Computed values

| crystal | space group | system | functional | remark | result |
|---|---|---|---|---|---|
| tetragonal sodium tetrathiostannate(001) slab | #114 | film thickness 6.9 Å | PBEsol | - | surface energy 0.4 J/m² |
| Na3As-type sodium phosphide(0001) slab | - | film thickness 17.7 Å | PBE | - | surface energy 0.3 J/m² |
| Ga8Te2Se5S | P3m1 | Br substituting for Te (site 2 of 2), 16.7% Br | optB88-vdW | doubtful | net spin moment of the cell 0.264 μB; largest spin moment on one atom 0.030 μB |
| hexagonal Ag2O | P-3m1 | neutral O vacancy, 27-atom cell | r²SCAN | - | density of states within about 0.4 eV of the Fermi level 0.377 states/eV per atom |
| rhombohedral NbSTe | #160 | sheet, number of layers: 2 | optB86b-vdW | - | theoretical band gap 0.0 eV |
| rhombohedral SnGeSeTe(11-20) slab | #160 | film thickness 6.3 Å | revPBE | - | electron affinity 3.8 eV |
| hexagonal TaWS$_{2}$Se$_{2}$ | #187 | neutral Se vacancy, 24-atom supercell, referenced to the pure elements | vdW-DF-C09 | doubtful: it includes the strain energy of another functional's geometry | formation energy 2.6 eV |
| hafnium oxide | - | (001) film, around 8 angstroms thick, outermost oxygen swapped out for sulfur | PBE | - | electron affinity 5.0 eV |
| In2AlN3 | Imm2 | (010) surface, 5.1 Å film | PBEsol | - | ionization energy 4.7 eV |
| LuInAsCl | - | neutral In on the Lu site in a sheet, supercell size: 36 atoms | PBEsol | doubtful | ionization energy 5.0 eV |
| Fe3CoB2 | Fmm2 | (110) surface, 3.6 Å film | PBE | - | mean distance to the nearest neighbour 1.990 Å; distance between the film's outermost nuclei 2.585 Å; shortest distance between two atoms 1.823 Å |
| orthorhombic Zr$_{3}$VO$_{8}$ (zirconium vanadium oxide) | #71 | (001) slab, film thickness 6.8 Å | PBE | - | mean distance to the nearest neighbour 1.955 Å; distance between the film's outermost nuclei 6.091 Å; shortest distance between two atoms 1.748 Å |